1. TiMo2 (I4/mmm): GGA-PBE average volume per atom 16 Å³/atom